Calculated properties

| Crystal | Symmetry | Case | Theory | Remark | Result |
|---|---|---|---|---|---|
| isolated Re⁰–Tl⁰ atom pair | - | lowest-energy electronic solution found, head-on encounter, energy as E<sub>CM</sub> | scalar-relativistic PBE0 | not checked against measurements | closest-approach distance at 300 eV 1.030 Å; closest-approach distance at 1000 eV 0.785 Å; closest-approach distance at 3000 eV 0.592 Å |
| bare TiN (100) substrate | - | surface Ti atom (bonded to 5 N, and to Cl of the adsorbate; 0.1 Å below the adsorbate-free surface's top heavy atom; one of 3 alike) beside intact adsorbed SiMeCl3, adsorbed at a surface density of 0.86 × 10¹⁴ per cm² | RPBE ΔSCF on r2SCAN+rVV10 geometries | its lab check passed, but had no case like this; its calibration, in a metal, may not carry over; at best metastable, as a reacted form is lower | Ti 2p3/2 binding energy (referenced to the Fermi level, calibrated to one measured line) 454.79 eV |
| bare tetragonal SrTiO3(001), SrO-ended | - | ordered monolayer of the amine C8H19N (R-NH2 → RNH2*, R = octyl), grafting density 4.95 molecules/nm², 3 per simulation cell | BEEF-vdW on rev-vdW-DF2 geometries | not checked against measurements | average reaction energy per adsorbate (uncoated surface and gas as reference, negative = favourable) -1.02 eV |
| Cu | Fm-3m | (111) cleavage through a layer of substitutional Al on Cu sites, Al in the uncleaved crystal, Al areal density 4.52 nm⁻², i.e. 1 per 4 primitive 2D cells, uncharged cell, interlayer spacing 2.06 Å at the cut | r²SCAN | estimated from the stress that remains | expansion perpendicular to the sheet 0.04 Å |
| MgZnO<sub>2</sub> | Pmc2<sub>1</sub> | copper interstitial, atomically ordered alloy | HSE | - | minimum Cu–O interatomic distance in charge state +2 1.98 Å; minimum Cu–O interatomic distance in charge state +1 1.80 Å |
| hydroxylated monoclinic HfO2(-111), with 2.3 terminal OH and 2.3 bridging OH per nm² | - | reaction O-AlMeCl* + H2O → O-AlCl(OH)* + CH4 (co-reactant's ligand exchange; following O-H* + AlMe2Cl → O-AlMeCl* + CH4; the grafted Al is bonded to one O and one OH of the surface), 1.31 nm² cell | transition-state theory on HSE06-D3(BJ)//r2SCAN+rVV10 | r2SCAN+rVV10 missed its lab check on barriers; a higher saddle may lie on the way; a lower path may exist; the barrier may be largely the molecule's release from another site | lg(r/s⁻¹) per free surface site, gas → TS, 1 Torr, 400 °C -1.5; log₁₀ of the first-order rate constant for reaction from the adsorbed state, in s⁻¹, at 100 °C -10.3; log₁₀ of the first-order rate constant for reaction from the adsorbed state, in s⁻¹, at 200 °C -5.4; log₁₀ of the first-order rate constant for reaction from the adsorbed state, in s⁻¹, at 300 °C -2.2; log₁₀ of the first-order rate constant for reaction from the adsorbed state, in s⁻¹, at 400 °C 0.1 |
| SiF<sub>2</sub>I* → SiF<sub>2</sub>* + I* on Co/Si-terminated CoSi<sub>2</sub>(110) | - | - | RPBE//rev-vdW-DF2 | not checked against measurements | reaction energy relative to isolated adsorbed species, without coadsorbate interactions 0.15 eV |
| gas-phase reaction RuH2(PF3)4 → RuH2(PF3)3 + PF3 | - | - | a collision-limit estimate on CCSD(T)//PBE0-D3(BJ) with Lindemann falloff | not checked against measurements | lg(k<sub>upper</sub> / s⁻¹) at 300 °C, 100 Pa of N<sub>2</sub> 2.0 |
| the gas-phase oxidative addition Mo(EtCp)2 + CH3OH → MoH(CH3O)(EtCp)2 | - | - | r2SCAN-D4//ωB97X-D3(BJ) | the same calculation in ωB97M-V missed its lab check on activation energies | singlet TS enthalpy relative to isolated reactants (T = 298 K) 26.3 kJ mol⁻¹ |
| monoclinic ZrO2 | P21/c | C on O's site next to Ga on Zr's site, charge +2, spin 1/2, on the O site with 3 Zr at a mean 2.09 Å, about C1 symmetry, nucleus: O with 1 Ga at 1.93 Å and 3 Zr at 2.14 to 2.29 Å, 3.07 Å from the atom with the most spin | DD-PBE0 on HSE06 geometries | - | ¹⁷O Fermi contact term -11.1 MHz; ¹⁷O anisotropic hfi parameter (A∥ − a)/2 -2.38 MHz; nuclear quadrupole coupling constant of ¹⁷O -2.65 MHz; ∫(ρ↑ − ρ↓) dV over the atom's Voronoi cell 0.015 electrons |
| fluorinated β-Ga<sub>2</sub>O<sub>3</sub>(010), θ(F) = 11.6 nm⁻² | - | reaction Ga* + 3 F* + 2 THF(g) → Ga vacancy + GaF3(THF)2(g) at a top Ga atom (originally bonded to 3 F and 2 O), 1.37 nm² surface cell | r2SCAN+rVV10 | not checked against measurements; the surface is metastable, as it has a lower form | overall energy of reaction per atom etched 2.57 eV |
| the reaction CH3CHCHC* → CH2CHCHC* + H* on Al/Cu-terminated θ-CuAl2(101) | - | - | harmonic transition-state theory on rev-vdW-DF2 | this method missed its lab check on barriers | base-10 logarithm of the forward reaction rate constant in s⁻¹ at 200 °C 0.8; base-10 logarithm of the forward reaction rate constant in s⁻¹ at 300 °C 2.9; base-10 logarithm of the forward reaction rate constant in s⁻¹ at 400 °C 4.4 |
| the reaction Sc(Me-amd)Cp2* → ScCp2* + Me-amd* on Al/Sc-terminated Al3Sc(111) precovered with 6.9 H per nm² | - | 2.03 nm² cell, Me-amd: N,N'-dimethylacetamidinate | rev-vdW-DF2 | this method missed its lab check on clean surfaces' barriers; the search may have missed a lower arrangement of the layer; only an estimate, as no saddle converged; the clean surface's value is doubtful; further bonds break past the saddle; it binds differently on the clean surface | transition-state destabilization relative to the clean surface, both energies referenced to the gas (positive = less stable) 1.18 eV |
| interstitial H in amorphous In-W-Zn oxide (In:W:Zn = 3:1:2) | - | 155-atom sample no. 4 | HISS + transition-state theory with r2SCAN prefactors | a learned potential made the glass; the activation energy is too high, to judge by measurements on In-Ga-Zn oxides | effective activation energy of defect diffusion, charge state +1, 100 to 400 °C 1.56 eV; log10 of the diffusion pre-exponential factor D<sub>0</sub> in cm²/s, charge state +1, 100 to 400 °C -2.1 |
| reactant complex (RC) of the oxidative addition Ru(CH<sub>2</sub>CHCH<sub>2</sub>)<sub>2</sub>(g) + CH<sub>3</sub>OH(g) → RuH(CH<sub>2</sub>CHCH<sub>2</sub>)<sub>2</sub>(CH<sub>3</sub>O)(g) | - | singlet state | r2SCAN-D4//ωB97X-D3(BJ) | not checked against measurements | ΔH(298 K) relative to separated reactants -67.5 kJ mol⁻¹ |
| a single W adatom on Ag(111) under 1.5% of biaxial compression | - | - | r2SCAN+rVV10 | this method missed its lab check on metal adatoms | ΔE<sub>ads</sub> from the free atom (negative = exothermic) -2.288 eV |
| bare α-Al2O3(0001) | - | C atom (bonded to 3 H and N) of intact adsorbed MeNH2, coverage 0.73 per nm² | r2SCAN+rVV10 | - | C–H bond length 1.09 Å; C–N bond length 1.49 Å; vertical distance above the highest heavy atom of the adsorbate-free surface 2.8 Å |
| a-InZnO (In:Zn = 1:2) | - | O atom (bonded to 3 In and 1 Zn; 3.46 Å from the defect) at an O vacancy holding one H (charge -1; as H on metal; the missing O was bonded to 2 In and 2 Zn; nearest metals Zn at 1.9 Å, In at 2.1 Å, Zn at 2.4 Å, In at 2.5 Å and Zn at 2.9 Å) | r²SCAN | not checked against measurements; a learned potential made the glass; it may ionize in a larger cell; metals trap two of the electrons, and in HSE06 such forms are almost never as stable as charge +1; includes a lasting rearrangement of the glass; without the cell's charged background, about 0.2 eV higher per unit of positive charge; with the core hole its sign may differ | initial-state ΔBE(O 1s) vs. the O mean in the defect-free film -0.04 eV; initial-state ΔBE(O 1s) vs. the same atom without the defect 0.06 eV |
| reaction HfCp(NH)Cl* → HfCpNCl* + H* on Hf/N-terminated HfN(100) | - | - | harmonic transition-state theory on RPBE//rev-vdW-DF2 | the barrier may be too low, as DFT didn't follow the whole path | base-10 logarithm of the forward reaction rate constant in s⁻¹ at 200 °C -2.4; base-10 logarithm of the forward reaction rate constant in s⁻¹ at 300 °C 0.3; base-10 logarithm of the forward reaction rate constant in s⁻¹ at 400 °C 2.2; log10 of the reverse reaction rate per site in s⁻¹ at unit coverages and 300 °C 2.2 |
| reaction ZrF* + H* → Zr* + HF* on Si-terminated ZrSi2(021) (axes c < a < b) | - | - | harmonic transition-state theory on r2SCAN+rVV10//rev-vdW-DF2 | the same calculation in rev-vdW-DF2 missed its lab check on barriers; the saddle is only one stage's, and another may be higher; DFT didn't follow the whole path | log10(k<sub>f</sub>/s⁻¹) at 200 °C, per site at unit coverages -16.7; log10(k<sub>f</sub>/s⁻¹) at 300 °C, per site at unit coverages -11.4; log10(k<sub>f</sub>/s⁻¹) at 400 °C, per site at unit coverages -7.7; log10 of the reverse reaction rate per site in s⁻¹ at unit coverages and 300 °C 12.0 |
| dissociation SiH<sub>3</sub>CH<sub>3</sub>* → SiH<sub>2</sub>CH<sub>3</sub>* + H* on the mixed Ru/Si-terminated RuSi(110) surface (CsCl structure) precovered with 2.1 tmm per nm² | - | 0.97 nm² cell, tmm: trimethylenemethane | harmonic transition-state theory on r2SCAN+rVV10//rev-vdW-DF2 | the same calculation in rev-vdW-DF2 missed its lab check on clean surfaces' barriers | log10 of the reverse reaction rate per site in s⁻¹ at unit coverages and 300 °C 6.9; log₁₀ of the reaction probability per gas-surface collision at 300 °C, without blocking by the layer 0.0 |
| zircon-type HfSiO<sub>4</sub> | - | germanium dopant on a hafnium site, charge +1, spin 1/2, about C1 symmetry, nucleus: Ge with 6 O at 1.89 to 2.01 Å, part of the defect, 2.91 Å from the atom with the most spin | HSE | - | ∫(ρ↑ − ρ↓) dV over the atom's Voronoi cell -0.002 electrons; p-orbital spin population in the atom's PAW sphere -0.001 electrons |
| MgO | Fm-3m | B on Mg's site next to Ti on Mg's site, charge -1, spin 1, about Cs symmetry, nucleus: B with 1 O at 1.35 Å, 1 Ti at 2.17 Å and 2 Mg at 2.51 Å, part of the defect, 2.17 Å from the atom with the most spin | HSE | - | ∫(ρ↑ − ρ↓) dV over the atom's Voronoi cell 0.380 electrons; s-projected spin magnetization within the atom's PAW sphere 0.044 electrons; p-orbital spin population in the atom's PAW sphere 0.158 electrons |
| near-interface Ga dangling bond with three N back-bonds at SiO<sub>2</sub> on both polar faces of Al<sub>0.25</sub>Ga<sub>0.75</sub>N | - | 0.6 Å into the Al0.25Ga0.75N from interface 1, the metal face, (0001), of Al0.25Ga0.75N against SiO2, total charge 0, reaction: Ga• + H2O → Ga-OH + H | HSE06 + transition-state theory with a kT/h prefactor | one path at one site in one model; the released atom ends up bonded, not free; not checked against measurements | lg(k<sub>f</sub>/s⁻¹), ZPE-corrected, at 125 °C -8.2; lg(k<sub>f</sub>/s⁻¹), ZPE-corrected, at 400 °C 0.6 |